First-principles data

According to HSE06 at r²SCAN's lattice, a phosphorus-for-oxygen substitution (P_O) in α-quartz silicon dioxide (space group P3221) (charge +1, C1 symmetry, atom: the defect's P, with 2 Si as neighbours) (remark: the ground state's spin is unsure) has a single-atom (Einstein) wavenumber (stiffest axis, with all other atoms held) of 432 cm-1.

According to PBEsol at r²SCAN's lattice, Be on Si's site next to P on Si's site in 4H-SiC (space group P63mc) (4H polytype, charge -1, Cs symmetry, atom: the defect's P, with 4 C as neighbours) has a single-atom (Einstein) wavenumber (stiffest axis, with all other atoms held) of 536 cm-1.

According to DFT (r2SCAN), the vacancy-chlorine pair (V_Zr–Cl_O) in monoclinic zirconium dioxide (space group P21/c) (charge -1, at a 3-fold site of O, C1 symmetry, atom: the defect's Cl, with 1 O and 2 Zr as neighbours) has a single-atom (Einstein) wavenumber (stiffest axis, with all other atoms held) of 434 cm-1, a single-atom (Einstein) wavenumber (middle axis, with all other atoms held) of 199 cm-1 and a single-atom (Einstein) wavenumber (softest axis, with all other atoms held) of 147 cm-1.

According to DFT (r2SCAN), the nitrogen-carbon pair (N_O–C_O) in monoclinic gallium(III) oxide (charge +1, at a 3-fold site of O, C1 symmetry, atom: the defect's C, with 1 N and 2 Ga as neighbours) has a single-atom (Einstein) wavenumber (stiffest axis, with all other atoms held) of 1128 cm-1, a single-atom (Einstein) wavenumber (middle axis, with all other atoms held) of 758 cm-1 and a single-atom (Einstein) wavenumber (softest axis, with all other atoms held) of 476 cm-1.